When the reaction Al-N + H2 → Al-H + H-N of one molecule with one Al-N bond in amorphous Al3O3N (at one 1.85 Å bond picked as typical, with the attacked Al bonded to 2 O and 2 N, and the leaving N to 4 Al at angles of 85°, 107° and 125° to the bond, with the molecule beside it, before it reacts) is calculated with r2SCAN+rVV10 (remark: a learned potential made the glass), the Bader atomic charge Q of the attacked aluminum centre is 2.43 e, the leaving N Bader charge is -2.37 e, the Bader charge of the molecule's attacking hydrogen is -0.04 e and the q_Bader(transferred H) is -0.03 e.